ML PdS₂ in contact with Au(110) by r²SCAN+rVV10 => unrelaxed work of separation 0.835 J/m², spacing 2.309 Å, work function of the contact 5.011 eV, change of vacuum level on adding the sheet -0.467 eV
Au(111) on an YAlO₃(100) substrate by r²SCAN+rVV10 (remark: this method failed a lab check: a work of adhesion's change between two substrates) => work of separation 0.98 J/m², work of adhesion (at most twice the metal's surface energy) 0.98 J/m², contact angle 102 degrees